C18H12CuS12 (P-1) was studied in HSE06 hybrid DFT, where its max. abs. magnetic moment per Cu atom (within atomic spheres) equals 0.47 Bohr magnetons.

CrIrO4 (Cmmm) was studied in HSE06 hybrid DFT, where its max. abs. magnetic moment per Cr atom (within atomic spheres) equals 2.29 Bohr magnetons, its max. abs. magnetic moment per Ir atom (within atomic spheres) equals 0.74 Bohr magnetons and its max. abs. magnetic moment per O atom (within atomic spheres) equals 0.18 Bohr magnetons.

Within HSE06 hybrid DFT, CsFe2AuBr8 (C2/m) is found to have a max. abs. magnetic moment per Fe atom (within atomic spheres) of 3.90 Bohr magnetons and a max. abs. magnetic moment per Br atom (within atomic spheres) of 0.14 Bohr magnetons.

Ba3Fe2GaO9 (P-3m1) was studied in HSE06 hybrid DFT, where its max. abs. magnetic moment per Fe atom (within atomic spheres) equals 3.43 Bohr magnetons.

CaFePoO6 (P-31c) was studied in HSE06 hybrid DFT, where its max. abs. magnetic moment per Fe atom (within atomic spheres) equals 3.33 Bohr magnetons and its max. abs. magnetic moment per O atom (within atomic spheres) equals 0.12 Bohr magnetons.

Within HSE06 hybrid DFT, Rb6NbI12 (R-3) is found to have a max. abs. magnetic moment per I atom (within atomic spheres) of 0.14 Bohr magnetons.

CsRbRu2O8 (C2/m) was studied in HSE06 hybrid DFT, where its max. abs. magnetic moment per Ru atom (within atomic spheres) equals 0.38 Bohr magnetons and its max. abs. magnetic moment per O atom (within atomic spheres) equals 0.10 Bohr magnetons.

AgRhF5 (C2/c) was studied in HSE06 hybrid DFT, where its max. abs. magnetic moment per Rh atom (within atomic spheres) equals 0.56 Bohr magnetons.

Within HSE06 hybrid DFT, CoTi(PO4)2 (P-1) is found to have a max. abs. magnetic moment per Co atom (within atomic spheres) of 2.59 Bohr magnetons.

Tl2CuBr4 (P4/mmm) was studied in HSE06 hybrid DFT, where its max. abs. magnetic moment per Cu atom (within atomic spheres) equals 0.53 Bohr magnetons.

Within HSE06 hybrid DFT, MnVO4·H2O (C2/c) is found to have a max. abs. magnetic moment per Mn atom (within atomic spheres) of 3.28 Bohr magnetons.

Within HSE06 hybrid DFT, alpha-NaCuPO4 is found to have a max. abs. magnetic moment per Cu atom (within atomic spheres) of 0.77 Bohr magnetons.

K2(PF6)F2 (C2/m) was studied in HSE06 hybrid DFT, where its max. abs. magnetic moment per F atom (within atomic spheres) equals 0.48 Bohr magnetons.

SrRhO3 (Pnma) was studied in HSE06 hybrid DFT, where its max. abs. magnetic moment per Rh atom (within atomic spheres) equals 0.53 Bohr magnetons and its max. abs. magnetic moment per O atom (within atomic spheres) equals 0.12 Bohr magnetons.

Within HSE06 hybrid DFT, Mg2NbVO6 (R3) is found to have a max. abs. magnetic moment per V atom (within atomic spheres) of 1.52 Bohr magnetons.

MgCoO(PO4) (P-1) was studied in HSE06 hybrid DFT, where its max. abs. magnetic moment per Co atom (within atomic spheres) equals 2.97 Bohr magnetons.